Calculated properties

SnReS₂Se₂ (space group #187) was studied in r²SCAN+rVV10, where its lowest optical phonon at the zone centre (negative if imaginary) equals 17.46 cm⁻¹.

Within WC, Rb₂CdF₂Br₂ (space group #139) is found to have a lowest optical phonon at the zone centre (negative if imaginary) of 41.70 cm⁻¹.